Q: What does r2SCAN+rVV10 give for the reaction Cl* + aniline → NHPh* + HCl on α-cristobalite SiO₂(101) surface with 4.9 Cl atoms per nm² (1.63 nm² supercell) (remark: not checked against measurements)?
A: The reaction energy with the products still adsorbed, referenced to the separated reactants is -0.21 eV, the reaction energy between isolated reactants and isolated products is 0.10 eV and the product desorption energy is 0.31 eV.

Task: estimate the r2SCAN+rVV10//rev-vdW-DF2 result for the reaction C2H5* → CH3CH* + H* on Mo(110) (remark: not checked against measurements).
Answer: energy of reaction with all species adsorbed separately -0.38 eV

Task: estimate the rev-vdW-DF2 result for the reaction cyclo[C(CH2CH3)CH(O)CHCHCHCH]* → PhEt* + O* on Ru(10-11) (PhEt: ethylbenzene) (remark: not checked against measurements).
Answer: energy of reaction with all species adsorbed separately -1.27 eV

Q: What does RPBE//rev-vdW-DF2 give for the surface reaction CCHO_ads → CCO_ads + H_ads on single-crystal Ir(211) (remark: not checked against measurements)?
A: The energy of reaction with all species adsorbed separately is -0.36 eV.

Q: What does rev-vdW-DF2//r2SCAN+rVV10 give for the reaction MoO2Cl2 → MoO2Cl* + Cl* at a full inhibitor layer of HCOOH (bound by HCOOH → CHO2* + ½ H2; 5.6 per nm²), less one molecule per cell, on bare TiN(100) surface (1.78 nm² supercell) (remark: not checked against measurements)?
A: The reaction energy with the products still adsorbed, referenced to the separated reactants is -1.68 eV.

Task: estimate the r2SCAN+rVV10//rev-vdW-DF2 result for cyclo[CH₂CHCHCHCH₂CHCHCH]* → cyclo[CCHCH₂CHCHCHCH₂CH]* + H* on Rh(111) (remark: not checked against measurements; the slab's lower magnetic state isn't used).
Answer: energy of reaction with all species adsorbed separately 0.03 eV

Q: What does HSE06-D3(BJ)//r2SCAN+rVV10 give for the ligand transfer O* + NbCl5 → O-NbCl4* + Cl*, which hands Cl to a top Hf atom (originally bonded to 5 O) on a-HfO₂ surface, no adsorbates (1.19 nm² surface cell) (remark: not checked against measurements; one patch of a glass that a learned potential made; the ligand ends on another atom)?
A: The product energy relative to the isolated reactants, at the most favourable site found is -4.22 eV.

Task: estimate the RPBE//rev-vdW-DF2 result for the surface reaction Al(CH₃CH(CH₂)CH₃)2(ads) + IrF₆(ads) → Al(CH₃CH(CH₂)CH₃)2F(ads) + IrF₅(ads) on Al/Ir-terminated IrAl(110) (remark: this method puts whole depositions too far uphill; the surface itself rearranges; a bond is so stretched that an adsorbate may be little more than its pieces).
Answer: energy of reaction with all species adsorbed separately -3.18 eV

Task: estimate the ωB97M-V//r2SCAN+rVV10 result for the reaction N-H* + N-SiH(NMe2)2* → (N)2SiH(NMe2)* + HNMe2 (later ligand exchange; following N-H* + SiH(NMe2)3 → N-SiH(NMe2)2* + HNMe2; the grafted Si is bonded to one NH of the surface) on β-Si₃N₄(0001) surface with 6.0 NH₂/nm² and 6.0 NH/nm² (1.50 nm² surface cell) (remark: not checked against measurements).
Answer: best-site reaction energy, products separated 0.86 eV

Task: estimate the RPBE//rev-vdW-DF2 result for the reaction SiCl3I* → SiCl2I* + Cl* on Si-terminated NbSi2(10-12) (remark: not checked against measurements).
Answer: energy of reaction with all species adsorbed separately -0.92 eV

Task: estimate the r2SCAN+rVV10//rev-vdW-DF2 result for the surface reaction CHC(C)OH_ads → CHC(C)O_ads + H_ads on single-crystal Cu(111) (remark: not checked against measurements).
Answer: energy of reaction with all species adsorbed separately 0.73 eV

Task: estimate the HSE06-D3(BJ)//r2SCAN+rVV10 result for the reaction H* + H* → H2(g) (recombinative desorption) at neighbouring atoms of two dimers in one row (Si-H and Ge-H) on H-terminated Si₀.₇₅Ge₀.₂₅(001)-(2×1), pseudomorphically strained to Si (−1.0%) (2.36 nm² surface cell) (remark: not checked against measurements; one random arrangement of the alloy).
Answer: energy change of reaction, final state = separated products 2.09 eV, ΔE_r to the adsorbed product state, prior to desorption 2.01 eV and E_des of the gaseous product 0.08 eV